Simulation summary

monoclinic HfTiO$_4$(010) slab [Pc], t$_{film}$ = 10.5 Å by LAK (remark: doubtful: the cells may differ in a second way, such as a distortion that only some of them made, so their differences needn't come from the stated change) -> calculated minimum direct band gap 3.864 eV
Ag2Mg2CO [R3m], N substituting for C, under -0.8% of biaxial strain in the (0001) plane (on the ordered crystal's own axes), 1 in 4 by GGA-PBEsol -> substitution energy -2.9 eV
Y$_2$Sc$_3$N$_5$, slab cut parallel to the (100) plane, ≈10-Å-thick layer, film plane {211} in the underlying cubic frame by GGA-PBE -> ionization potential (IP) 3.1 eV
cubic Mg$_3$P$_2$(111) slab [Pn$\bar{3}$m], t$_{film}$ = 13.9 Å by PBE0@PBE -> E$_{vac}$ − E$_{CBM}$ 2.3 eV
Sb2O2BrI [P4mm], sheet, 1 layer by PBE+D3(BJ) (remark: doubtful) -> E$_{vac}$ − E$_{CBM}$ 5.1 eV
monoclinic W$_2$MoSi$_6$ [C2/m], neutral Si vacancy (next to 3 Mo, 5 Si and 2 W), 27-atom host supercell, chemical potentials taken from the elemental phases by PET-OMat-S (machine-learned potential) -> formation energy 2.2 eV
WMo3S3Te5 [P1], F substituting for S (site 3 of 3), 1 in 6 by HSE06 hybrid DFT -> M$_{tot}$ per cell 1 μ_B, max. atomic spin moment m$_s$ 0.939 μ_B
orthorhombic Rb$_2$SnBr$_3$Cl$_3$ [Fmm2] by r²SCAN+D3(BJ)-ATM -> atomic volume 31 Å³/atom
monoclinic Sn$_2$PbSi$_5$ [Pm] by DFT-LDA -> formation energy per atom 0.2 eV/atom
Zr2NbC2N [P-3m1], (10-10) surface, 5.6 Å film by GGA-PBEsol -> vacuum work function 3.8 eV
trigonal ScAlN$_2$(11$\bar{2}$0) slab [P3m1], t$_{film}$ = 10.0 Å by r2SCAN meta-GGA -> calculated minimum direct band gap 2.619 eV
In2GaAl2As5 [R3m] by PET-MAD-S 1.6 (machine-learned potential) -> formation energy per atom -0.5 eV/atom